| Formula | Symmetry | Case | Theory | Remark | Formation enthalpy [eV] |
|---|---|---|---|---|---|
| In4Al3P6As | R3m, No. 160 | V(In)^0 (site 2 of 4), relative to the pure elements, supercell of 42 atoms | r²SCAN+D3(BJ)-ATM | - | 4.7 |
| Mg2YAg | Cmcm, No. 63 | O(i)^0, relative to the pure elements, supercell of 32 atoms | HSE | doubtful: it includes the strain energy of another functional's geometry | -4.8 |
| In2BiTe | R-3m, No. 166 | Bi(i)^0, relative to the pure elements, supercell of 28 atoms | r²SCAN | - | 1.6 |
| Sr4Zn3Si | Pmm2, No. 25 | V(Zn)^0 (site 3 of 3), relative to the pure elements, supercell of 32 atoms | r²SCAN | - | 0.8 |